According to GGA-PBE, Fe9Co7 (Pm-3m) (-0.8% uniaxial strain along [110]) has a density of 8.286 g cm⁻³, an average distance from each atom to its closest neighbor of 2.453 Å, a minimum distance from Fe to its nearest neighbors of 2.452 Å, a longest Fe–neighbour distance in the first coordination sphere of 2.468 Å and an average strain perpendicular to the loading direction of 0.233 %. According to HSE, a sheet of Bi4Sb2Te9 has an electron affinity of 4.24 eV. According to GGA-PBE, FeIr (R-3m) (biaxially strained by +1.5% in the (0001) plane) has a net magnetic moment μ of 0.00 Bohr magnetons per atom. According to GGA-PBEsol, zinc-blende ZnS (F-43m) (-2.4% biaxial strain in the (001) plane) has a strain energy per atom of 7.144 meV per atom and a mean in-plane normal stress in the tension-positive convention of -2.410 GPa. According to GGA-PBEsol, Se4SiZr (P-4m2) (at a pressure of 2 GPa) has a length of lattice vector a of 4.384 Å, a c lattice constant of 6.768 Å, a density of 5.556 g cm⁻³, an average distance from each atom to its closest neighbor of 2.527 Å, a minimum distance from Se to its nearest neighbors of 2.497 Å and a longest Se–neighbour distance in the first coordination sphere of 2.557 Å. According to MACE-MPA-0 (machine-learned potential), MgIn2SnO6 (P-6m2) has a B_0 of 139 GPa. At the PET-OMat-S (machine-learned potential) level, Mo3W4 (Fmmm) (biaxially strained by +0.5% in the (001) plane) shows an average volume per atom of 16.1 A^3/atom. According to LDA, Al3As2Sb (P3m1) (under uniaxial strain of -1.5% in the [1-100] direction) has a calculated direct band gap of 0.302 eV.